| crystal | symmetry | system | theory | remark | density of states within about 0.2 eV of the Fermi level [states/eV per atom] |
|---|---|---|---|---|---|
| NiAg | R-3m | (10-10) surface, 3.9 Å film | LDA | doubtful | 1.564 |